Computed values

1. VMnH4 (I4_1/amd, No. 141): r2SCAN meta-GGA mean atomic volume 6.8 Å³/atom
2. GeSeS3 (Cmcm, No. 63): r2SCAN+rVV10 mean atomic volume 26.1 Å³/atom
3. LaTiSbS6 (P6_322, No. 182): r2SCAN+rVV10 mean atomic volume 26.7 Å³/atom
4. Ti3Cu3Sb4 (Cmcm, No. 63): r2SCAN+rVV10 mean atomic volume 18.5 Å³/atom
5. BaTi5GaN2 (P-1): r2SCAN meta-GGA mean atomic volume 18.2 Å³/atom
6. TlAuSe2 (P4/mbm): r2SCAN+rVV10 mean atomic volume 26.6 Å³/atom
7. KBaAlO3 (Cc): r2SCAN meta-GGA mean atomic volume 15.5 Å³/atom
8. SiBI7 (R3, No. 146): r2SCAN meta-GGA mean atomic volume 45.8 Å³/atom
9. Co15Ni2Pd (P-31m): r2SCAN meta-GGA mean atomic volume 11.2 Å³/atom
10. Al3VO7 (C2, No. 5): r2SCAN meta-GGA mean atomic volume 9.7 Å³/atom
11. Nb2Mn2Fe2Si5 (Ibam, No. 72): r2SCAN meta-GGA mean atomic volume 12.9 Å³/atom
12. ScZr3Cr8Al6C6 (Cm, No. 8): r2SCAN meta-GGA mean atomic volume 12.8 Å³/atom